Simulation summary

LAK on r2SCAN geometries run on a-InGaZnO (In:Ga:Zn = 1:4:1), Ga atom (bonded to 4 O; 3.87 Å from the defect) at an O vacancy holding two H (charge +2; as one H on metal and a hydroxyl; the missing O was bonded to 2 Ga and 1 Zn; nearest metals Ga at 1.9 Å, Ga at 2.2 Å, Zn at 2.6 Å, Ga at 3.0 Å and Ga at 3.6 Å) (remark: such values missed their lab check; a learned potential made the glass) finished: ⁷¹Ga quadrupole coupling constant (C_Q) = -18.7 MHz
HSE06 on r2SCAN geometries run on a-InGaZnO (In:Ga:Zn = 10:1:1), Ga atom (bonded to 4 O; 2.94 Å from the defect) at interstitial H (charge -1; as a hydroxyl; nearest metals In at 2.4 Å, In at 2.7 Å, In at 2.8 Å, Ga at 2.9 Å and In at 3.4 Å) (remark: such values missed their lab check; a learned potential made the glass; the structure isn't a minimum in HSE06; it may ionize in a larger cell; metals trap two of the electrons, and in HSE06 such forms are almost never as stable as charge +1; includes a lasting rearrangement of the glass) finished: ⁷¹Ga quadrupole coupling constant (C_Q) = -17.1 MHz
LAK on r2SCAN geometries run on a-In-Ga-O (cation ratio In:Ga = 1:2), Ga atom (bonded to 4 O at 1.79 to 1.93 Å), no defects, quench #6 (remark: such values missed their lab check; a learned potential made the glass) finished: ⁷¹Ga quadrupole coupling constant (C_Q) = 24.7 MHz
LAK on r2SCAN geometries run on Ga₂O₃ in the amorphous state, Ga atom (bonded to 5 O; to 4 O without the defect; 2.79 Å from the defect) at an O vacancy holding one H (charge +1; as H on metal; the missing O was bonded to 3 Ga; nearest metals Ga at 1.6 Å, Ga at 2.8 Å, Ga at 3.0 Å, Ga at 3.1 Å and Ga at 3.3 Å) (remark: such values missed their lab check; a learned potential made the glass) finished: ⁷¹Ga quadrupole coupling constant (C_Q) = 22.3 MHz
HSE06 on r2SCAN geometries run on amorphous In-Ga oxide (In:Ga = 3:1), Ga atom (bonded to 4 O; 3.56 Å from the defect) at interstitial H (charge -1; as a hydroxyl; nearest metals In at 2.6 Å, In at 2.6 Å, In at 2.7 Å, In at 2.7 Å and In at 3.1 Å) (remark: such values missed their lab check; a learned potential made the glass; metals trap two of the electrons, and in HSE06 such forms are almost never as stable as charge +1; includes a lasting rearrangement of the glass) finished: ⁷¹Ga quadrupole coupling constant (C_Q) = 22.8 MHz
HSE06 on r2SCAN geometries run on a-Ga-Zn-O (cation ratio Ga:Zn = 2:1), Ga atom (bonded to 5 O; 2.75 Å from the defect) at interstitial H (charge -1; as H on metal; nearest metals Ga at 1.5 Å, Ga at 2.6 Å, Ga at 2.8 Å, Ga at 3.1 Å and Zn at 3.1 Å) (remark: such values missed their lab check; a learned potential made the glass; usually not the lowest form at this charge; includes a lasting rearrangement of the glass) finished: ⁷¹Ga quadrupole coupling constant (C_Q) = 15.3 MHz
LAK on r2SCAN geometries run on amorphous In-Ga-Zn oxide (In:Ga:Zn = 1:3:2), Ga atom (bonded to 4 O; 2.96 Å from the defect) at an O vacancy holding two H (charge 0; as two H on metals; the missing O was bonded to 2 Ga and 2 Zn; nearest metals Zn at 1.9 Å, Ga at 2.0 Å, Ga at 2.1 Å, Zn at 2.4 Å and Zn at 3.4 Å) (remark: such values missed their lab check; a learned potential made the glass) finished: ⁷¹Ga quadrupole coupling constant (C_Q) = -18.6 MHz
r2SCAN with semicore states run on a-In-Ga-O (cation ratio In:Ga = 1:1), Ga atom (bonded to 5 O at 1.88 to 2.06 Å), no defects, quench #8 (remark: such values missed their lab check; a learned potential made the glass; the sign means little, as η is near 1) finished: ⁷¹Ga quadrupole coupling constant (C_Q) = -17.5 MHz
r2SCAN with semicore states run on amorphous In-Ga oxide (In:Ga = 2:1), Ga atom (bonded to 5 O at 1.86 to 2.08 Å) (the lower in coupling of 2 such), defect-free, quenched sample 4 (remark: such values missed their lab check; a learned potential made the glass) finished: ⁷¹Ga quadrupole coupling constant (C_Q) = -27.3 MHz
r2SCAN run on a-InGaZnO (In:Ga:Zn = 1:2:1), Ga atom (with a share of the trapped electrons; neighbours O at 1.86, 1.87 and 1.89 Å; nearest metal Ga at 2.49 Å; 5.09 Å from the defect) at interstitial H (charge -1; as a hydroxyl; nearest metals Zn at 2.3 Å, Ga at 2.6 Å, In at 2.7 Å, In at 2.7 Å and In at 2.8 Å) (remark: such values missed their lab check; a learned potential made the glass; metals trap two of the electrons, and in HSE06 such forms are almost never as stable as charge +1; includes a lasting rearrangement of the glass) finished: ⁷¹Ga quadrupole coupling constant (C_Q) = -20.7 MHz, ηQ = 0.17
r2SCAN with semicore states run on amorphous In-Ga oxide (In:Ga = 1:5), Ga atom (bonded to 4 O at 1.81 to 1.89 Å) (the lower in coupling of 2 such), defect-free, quenched sample 4 (remark: such values missed their lab check; a learned potential made the glass) finished: ⁷¹Ga quadrupole coupling constant (C_Q) = 19.2 MHz
r2SCAN run on a-InGaZnO (In:Ga:Zn = 2:3:1), Ga atom (bonded to 4 O; 3.37 Å from the defect) at interstitial H (charge +1; as a hydroxyl; nearest metals Ga at 2.6 Å, Zn at 2.6 Å, In at 2.7 Å, In at 2.7 Å and In at 2.7 Å) (remark: such values missed their lab check; a learned potential made the glass; the structure isn't a minimum in HSE06; includes a lasting rearrangement of the glass) finished: ⁷¹Ga quadrupole coupling constant (C_Q) = -8.2 MHz, ηQ = 0.88
LAK on r2SCAN geometries run on a-Ga-Zn-O (cation ratio Ga:Zn = 5:1), Ga atom (bonded to 4 O at 1.79 to 1.88 Å) (the higher in coupling of 2 such), no defects, quench #8 (remark: such values missed their lab check; a learned potential made the glass) finished: ⁷¹Ga quadrupole coupling constant (C_Q) = -18.4 MHz
HSE06 on r2SCAN geometries run on a-InGaZnO (In:Ga:Zn = 1:3:6), Ga atom (bonded to 4 O; 3.13 Å from the defect) at interstitial H (charge +1; as a hydroxyl; nearest metals Zn at 2.5 Å, Zn at 2.5 Å, Zn at 2.6 Å, Ga at 3.1 Å and In at 3.6 Å) (remark: such values missed their lab check; a learned potential made the glass; includes a lasting rearrangement of the glass) finished: ⁷¹Ga quadrupole coupling constant (C_Q) = 22.0 MHz
r2SCAN run on a-InGaZnO (In:Ga:Zn = 4:2:3), Ga atom (bonded to 5 O; to 4 O without the defect; 3.51 Å from the defect) at an O vacancy (charge 0; the missing O was bonded to 2 In and 1 Zn; nearest metals In at 1.8 Å, Zn at 2.0 Å, In at 2.1 Å, In at 3.5 Å and Ga at 3.5 Å) (remark: such values missed their lab check; a learned potential made the glass) finished: ⁷¹Ga quadrupole coupling constant (C_Q) = -17.4 MHz, ηQ = 0.80
LAK on r2SCAN geometries run on amorphous In-Ga-Zn oxide (In:Ga:Zn = 4:1:1), Ga atom (bonded to 4 O at 1.83 to 1.86 Å), defect-free, quenched sample 7 (remark: such values missed their lab check; a learned potential made the glass) finished: ⁷¹Ga quadrupole coupling constant (C_Q) = 6.8 MHz
r2SCAN with semicore states run on a-Ga-Zn-O (cation ratio Ga:Zn = 1:1), Ga atom (bonded to 5 O at 1.89 to 2.07 Å), no defects, quench #8 (remark: such values missed their lab check; a learned potential made the glass) finished: ⁷¹Ga quadrupole coupling constant (C_Q) = 8.0 MHz
r2SCAN with semicore states run on amorphous Ga-Zn oxide (Ga:Zn = 1:2), Ga atom (bonded to 4 O at 1.79 to 1.90 Å), defect-free, quenched sample 6 (remark: such values missed their lab check; a learned potential made the glass) finished: ⁷¹Ga quadrupole coupling constant (C_Q) = -21.4 MHz
r2SCAN run on a-InGaZnO (In:Ga:Zn = 5:1:6), Ga atom (bonded to 5 O; to 4 O without the defect; 3.48 Å from the defect) at an O vacancy (charge 0; the missing O was bonded to 4 Zn; nearest metals Zn at 1.6 Å, Zn at 1.6 Å, Zn at 1.7 Å, Zn at 2.1 Å and Ga at 3.5 Å) (remark: such values missed their lab check; a learned potential made the glass; the sign means little, as η is near 1) finished: ⁷¹Ga quadrupole coupling constant (C_Q) = -13.4 MHz, ηQ = 0.99
LAK on r2SCAN geometries run on amorphous InGaZnO4 (cooled at 3 K/ps), Ga atom (bonded to 5 O; 3.00 Å from the defect) at an O vacancy holding one H (charge -1; as H on metal; the missing O was bonded to 2 Ga and 2 Zn; nearest metals Ga at 1.6 Å, Zn at 1.7 Å, Zn at 2.0 Å, Ga at 2.5 Å and Zn at 3.4 Å) (remark: such values missed their lab check; a learned potential made the glass; it may ionize in a larger cell; metals trap two of the electrons, and in HSE06 such forms are almost never as stable as charge +1) finished: ⁷¹Ga quadrupole coupling constant (C_Q) = -15.9 MHz
HSE06 on r2SCAN geometries run on amorphous In-Ga-Zn oxide (In:Ga:Zn = 1:1:2), Ga atom (bonded to 4 O; 3.49 Å from the defect) at an O vacancy (charge +2; the missing O was bonded to 1 Ga and 2 Zn; nearest metals Zn at 2.4 Å, Zn at 2.5 Å, Ga at 3.0 Å, Zn at 3.1 Å and Ga at 3.3 Å) (remark: such values missed their lab check; a learned potential made the glass) finished: ⁷¹Ga quadrupole coupling constant (C_Q) = 19.9 MHz